First-principles data

Task: estimate the r²SCAN on r²SCAN+rVV10 geometries result for a surface Hf atom (bonded to 7 O; 1.6 Å below the adsorbate-free surface's top heavy atom) beside intact adsorbed NMe3 on surface-hydroxylated m-HfO2(-111) (2.3 OH_t and 2.3 OH_br per nm²) (surface concentration Γ = 0.76 nm⁻²).
Answer: ground-state Bader charge of Hf 2.68 e and final-state partial charge on Hf from Bader analysis, including the charge of the core hole 2.82 e